{"formula": "bare (110) face of tungsten", "case": "reaction C4H4N* + H2 → pyrrole + H* at a full inhibitor layer of pyrrole (bound by pyrrole → C4H4N* + ½ H2; 4.7 per nm²), lateral cell area 1.48 nm², under 10 Pa of gas", "xc": "transition-state theory on rev-vdW-DF2//r²SCAN+rVV10", "remark": "r2SCAN+rVV10 missed its lab check on layers' densities and losses; a barrierless path may exist; a lower path may exist; the loss may only thin the layer; the saddle may be that of another motion", "log10 of the net rate per site in s⁻¹, ignoring competing reactions (150 °C)": -7.9, "log10 of the net rate per site in s⁻¹, ignoring competing reactions (250 °C)": -5.7, "log10 of the net rate per site in s⁻¹, ignoring competing reactions (350 °C)": -4.3, "log10 of the net rate per site in s⁻¹, ignoring competing reactions (450 °C)": -3.2}
{"formula": "bare (111) face of copper", "case": "reaction Hf(NMe2)4 → Hf(NMe2)3* + NMe2* (Hf(NMe2)4 = tetrakis(dimethylamido)hafnium) at a full inhibitor layer of isopropanol (bound by iPrOH → C3H7O* + ½ H2; 3.4 per nm²), less one molecule per cell,, simulation cell cross-section 1.48 nm²", "xc": "rev-vdW-DF2//r²SCAN+rVV10", "remark": "not checked against measurements; the inhibitors move aside, over an unknown barrier", "reaction energy (from the separated reactants to the adsorbed products) [eV]": 0.62}
{"formula": "TiN(111), with a full layer of O in the places of the next N, and H on one O in three", "case": "reaction O-H* + CoCp(CO)2 → O-Co(CO)2* + CpH (CoCp(CO)2 = dicarbonyl(cyclopentadienyl)cobalt), 0.93 nm² cell, gas at 10 Pa", "xc": "transition-state theory on rev-vdW-DF2//r²SCAN+rVV10", "remark": "this method missed its lab check on sticking probabilities; a structure isn't fully relaxed; an approximate top, which may be no true saddle; its electronic state is in doubt; the path was followed in a higher electronic state", "log10 of the net rate per site in s⁻¹, ignoring competing reactions (150 °C)": -7.0, "log10 of the net rate per site in s⁻¹, ignoring competing reactions (250 °C)": -4.6, "log10 of the net rate per site in s⁻¹, ignoring competing reactions (350 °C)": -3.1, "log10 of the net rate per site in s⁻¹, ignoring competing reactions (450 °C)": -2.0}
{"formula": "amorphous Si3N4 surface with 4.3 NH2 nm⁻² and 4.3 NH nm⁻²", "case": "reaction [C6H5O]* + MoCl5 → Cl* + [C6H5O]MoCl4 at a full inhibitor layer of phenol (bound by phenol → C6H5O* + H*; 1.7 per nm²), less one molecule per cell,, simulation cell cross-section 1.16 nm²", "xc": "rev-vdW-DF2//r²SCAN+rVV10", "remark": "not checked against measurements; its edge-sharing tetrahedra may be unusually reactive; one patch of a glass that a learned potential made; the slab has a lower form", "reaction energy (from the separated reactants to the adsorbed products) [eV]": -0.85, "reaction energy (from the separated reactants to the separated products) [eV]": -0.08}
{"formula": "low-cristobalite SiO2(101) carrying 4.9 single (non-geminal) silanols per nm²", "case": "reaction Mo(CO)6 → Mo(CO)5* + CO, simulation cell cross-section 1.63 nm²", "xc": "r²SCAN+rVV10", "remark": "not checked against measurements", "reaction energy (from the separated reactants to the adsorbed products) [eV]": 0.25, "reaction energy (from the separated reactants to the separated products) [eV]": 0.44, "desorption energy of the gaseous product [eV]": 0.19}
{"formula": "a-HfO2 (6.7 OH/nm²)", "case": "reaction O-H* + GaCl3 → O-GaCl2* + HCl, simulation cell cross-section 1.19 nm²", "xc": "r²SCAN+rVV10", "remark": "this method missed its lab check on barriers; a lower path may exist; includes a surface proton's move; one patch of a glass that a learned potential made; the products lie above the transition state; the saddle covers only an earlier part of the step", "activation barrier (from the adsorbed state) [eV]": 1.17}
{"formula": "Ru(0001), with a quarter layer of O in hcp hollows (2×2)", "case": "reaction Hf(NMe2)4 → C8H23HfN4* + H* (by C-H scission, on the surface's metal atoms; Hf(NMe2)4 = tetrakis(dimethylamido)hafnium) at a full inhibitor layer of aniline (bound by aniline → C6H6N* + ½ H2; 4.0 per nm²), 1.76 nm² cell, gas at 10 Pa", "xc": "transition-state theory on rev-vdW-DF2//r²SCAN+rVV10", "remark": "not checked against measurements; a product has no bond to the surface, and might desorb; with estimated vibrations", "log10 of the reverse rate constant in s⁻¹ (250 °C)": 7.7}
{"formula": "(0001) surface of wurtzite CoO bearing 5.7 bridging OH groups per square nanometre, representing cobalt native oxide", "case": "reaction O-H* + Ru(cymene)(chd) → O-Ru(cymene)(chd·H)* (Ru(cymene)(chd) = (1,3-cyclohexadiene)(p-cymene)ruthenium), simulation cell cross-section 1.40 nm²", "xc": "r²SCAN+rVV10", "remark": "this method missed its lab check on barriers; a lower path may exist", "activation barrier (from the adsorbed state) [eV]": 1.24, "transition-state energy (relative to the separated reactants) [eV]": -0.02}
{"formula": "native oxide of molybdenum, modeled as amorphous MoO3 with 4.1 OH per nm²", "case": "reaction [C2H3O2]* + MoO2Cl2 → Cl* + [C2H3O2]MoO2Cl* at a full inhibitor layer of acetic acid (bound by AcOH + OH* → C2H3O2* + H2O; 4.1 per nm²), lateral cell area 1.46 nm², under 10 Pa of gas", "xc": "transition-state theory on HSE06-D3(BJ)//r²SCAN+rVV10", "remark": "not checked against measurements; a structure isn't fully relaxed; from a constrained structure, not a true saddle; one patch of a glass that a learned potential made; the reference layer relaxed to a lower form; with estimated vibrations", "Arrhenius activation energy of the reaction from the adsorbed state (400 °C) [eV]": 1.06, "log10 of the rate constant of the reaction from the adsorbed state in s⁻¹ (400 °C)": 5.3, "log10 of the reverse rate constant in s⁻¹ (400 °C)": 4.9, "log10 of the forward rate per site in s⁻¹, ignoring the reverse reaction (400 °C)": -3.2}
{"formula": "Mo(110) surface covered by half a monolayer of oxygen on triply coordinated sites in a (2×1) pattern", "case": "tetrakis(dimethylamido)hafnium adsorbed on a full inhibitor layer of aniline (bound by aniline → C6H6N* + ½ H2; 3.9 per nm²), simulation cell cross-section 1.82 nm²", "xc": "optB88-vdW//r²SCAN+rVV10", "remark": "not checked against measurements", "molecular adsorption energy (negative if bound) [eV]": -0.98}
{"formula": "AlN(0001), with NH2 on three in four of the top Al atoms and NH3 on the rest, carrying the product of Mo(C6H6)2 → Mo(C6H6)* + C6H6", "case": "reaction Mo(C6H6)* + H2 → MoH(C6H6·H)*, simulation cell cross-section 1.00 nm²", "xc": "r²SCAN+rVV10", "remark": "its electronic state is in doubt; the polar slab has an unscreened field; the precursor's own reaction is doubtful", "length of the new H-C bond in the product [Å]": 1.10, "length of the new Mo-H bond in the product [Å]": 1.77}